First-principles data

| formula | space group | system | theory | remark | isotropic ¹³C hyperfine coupling a [MHz] | axial ¹³C hyperfine coupling b (A∥ = a + 2b) [MHz] |
|---|---|---|---|---|---|---|
| 4H-carborundum | P6_3mc | As-vacancy pair (As_Si–V_C), 4H polytype, charge +2, spin 1/2, on the hexagonal site of C and the hexagonal site of Si, about C3v symmetry, nucleus: C with 4 Si at 1.84 to 1.91 Å, 4.74 Å from the atom with the most spin, mean of 3 alike | r²SCAN on HSE06 geometries | in a test radical the isotropic part was over 25% off the all-electron value | 12.7 | 3.32 |